Simulation summary

According to MACE-MPA-0 (machine-learned potential), θ-Al2O3 in C2/m (+2.25% shear strain between [001] and [010]) has a lowest ω_opt(Γ) (< 0 if imaginary) of 183.9 1/cm.

According to SevenNet-0 (machine-learned potential), an isolated sheet of PtSSe (biaxial strain ε∥ = -0.8%) has a lowest ω_opt(Γ) (< 0 if imaginary) of 115.0 1/cm.

At the MACE-MPA-0 (machine-learned potential) level, Li8IrO6 in P63cm shows a lowest ω_opt(Γ) (< 0 if imaginary) of -53.97 1/cm.

At the rigid-ion Morse (force field) level, Mg5Zn2O7 in C2/m, no. 12 shows a lowest ω_opt(Γ) (< 0 if imaginary) of 174.3 1/cm.

At the DFT (PBEsol) level, ordered Sc0.5In0.5N in P4/mmm, no. 123 (+1% strain along the [110] axis, no transverse cell relaxation) shows a lowest ω_opt(Γ) (< 0 if imaginary) of 142.6 1/cm.

According to DFT-LDA, an isolated sheet of ordered MoSe0.5S1.5 (biaxial strain ε∥ = +0.8%) has a lowest ω_opt(Γ) (< 0 if imaginary) of 138.0 1/cm.

At the DFT (PBEsol) level, an isolated sheet of InCl3 (keeping the InBr3 lattice) shows a lowest ω_opt(Γ) (< 0 if imaginary) of 63.63 1/cm.

According to PET-OMat-S (machine-learned potential), LiGaSTe in Pm (remark: doubtful: the cell's symmetry or starting geometry may have kept it from a lower structure) has a lowest ω_opt(Γ) (< 0 if imaginary) of 28.60 1/cm.

At the SevenNet-0 (machine-learned potential) level, MoNb5N6 in Cmmm, no. 65 shows a lowest ω_opt(Γ) (< 0 if imaginary) of -136.2 1/cm.

According to MACE-MPA-0 (machine-learned potential), Mn3Fe3GaGe in P4mm, no. 99 has a lowest ω_opt(Γ) (< 0 if imaginary) of 118.7 1/cm.

At the DFT (PBE) level, ordered Sn0.5Ge0.5O2 in Cmmm, no. 65 (-0.8% [100] uniaxial strain) shows a lowest ω_opt(Γ) (< 0 if imaginary) of 117.0 1/cm.

At the DFT (PBEsol) level, hexagonal Na3Sb in P63/mmc (+2% uniaxial strain along [1-100]) shows a lowest ω_opt(Γ) (< 0 if imaginary) of 42.54 1/cm.

At the PET-OMat-S (machine-learned potential) level, Ge3Si3N8 in R-3m shows a lowest ω_opt(Γ) (< 0 if imaginary) of 144.5 1/cm.

According to DFT (PBEsol), cubic Cs3Sb in Fm-3m (-1.2% uniaxial strain along [110]) has a lowest ω_opt(Γ) (< 0 if imaginary) of 39.99 1/cm.

At the EAM (force field) level, CoCu2Ti in P4mm, no. 99 (remark: doubtful: it relaxed to a cell whose proportions differ from the given one's by over 8%) shows a lowest ω_opt(Γ) (< 0 if imaginary) of 172.5 1/cm.

At the DFT (PBE) level, MnCoAlSi in F-43m (-0.75% uniaxial strain along [111]) shows a lowest ω_opt(Γ) (< 0 if imaginary) of 236.8 1/cm.

At the PBE+D3(BJ) level, 1T-SnSe2 (+2% (0001) biaxial strain, out-of-plane dimension fixed) shows a lowest ω_opt(Γ) (< 0 if imaginary) of 121.9 1/cm.

At the DFT (PBEsol) level, MgNi2O3 in P-3m1 (-3% biaxial strain in the (0001) plane, other dimensions held) shows a lowest ω_opt(Γ) (< 0 if imaginary) of 179.2 1/cm.

At the MACE-MPA-0 (machine-learned potential) level, AlInC3N6 in R3c, no. 161 shows a lowest ω_opt(Γ) (< 0 if imaginary) of 73.88 1/cm.

At the GFN1-xTB (tight binding) level, wurtzite CuCl in P63mc (-1.6% uniaxial strain along [1-100]) shows a lowest ω_opt(Γ) (< 0 if imaginary) of 50.50 1/cm.

At the DFT (PBE) level, Sr2BN2I in R-3m, no. 166 shows a lowest ω_opt(Γ) (< 0 if imaginary) of 51.09 1/cm.

At the DFT (PBEsol) level, TiV3O8 in C2/m, no. 12 shows a lowest ω_opt(Γ) (< 0 if imaginary) of -244.1 1/cm.

At the AM05 level, cubic antiperovskite Ca3PbO shows a lowest ω_opt(Γ) (< 0 if imaginary) of 102.8 1/cm.

According to PET-MAD-S 1.6+D3(BJ) (machine-learned potential), BiSb3SeTe5 in Cm, no. 8 has a lowest ω_opt(Γ) (< 0 if imaginary) of 17.90 1/cm.

At the PET-OMAD-S+D3(BJ) (machine-learned potential) level, ordered In0.5Ga0.5N in P3m1, no. 156 shows a lowest ω_opt(Γ) (< 0 if imaginary) of 99.94 1/cm.

At the DFT (PBEsol) level, WC-type NbN (+2.25% (0001) biaxial strain, out-of-plane dimension fixed) shows a lowest ω_opt(Γ) (< 0 if imaginary) of 487.7 1/cm.

At the DFT (PBEsol) level, SiTeO4 in Cmmm, no. 65 shows a lowest ω_opt(Γ) (< 0 if imaginary) of 92.38 1/cm.

At the PET-OMAD-S (machine-learned potential) level, Ge5Si in P-3m1, no. 164 (-3% (0001) biaxial strain, out-of-plane dimension fixed) shows a lowest ω_opt(Γ) (< 0 if imaginary) of 37.50 1/cm.

According to PET-OMat-S (machine-learned potential), CdAs2O6 in P-31m, no. 162 has a lowest ω_opt(Γ) (< 0 if imaginary) of 123.5 1/cm.

According to rigid-ion Morse (force field), ZrSiO4 in Cmmm (on the lattice of GeSiO4) has a lowest ω_opt(Γ) (< 0 if imaginary) of -158.0 1/cm.

At the SevenNet-0 (machine-learned potential) level, Sc2Ga2SiO8 in C2/m, no. 12 shows a lowest ω_opt(Γ) (< 0 if imaginary) of 81.38 1/cm.

At the DFT (PBEsol) level, RbInTe2 in I4/mcm shows a lowest ω_opt(Γ) (< 0 if imaginary) of 42.82 1/cm, a ⟨ε∞⟩ of 7.518 and an orientationally averaged refractive index in the long-wavelength limit of 2.742.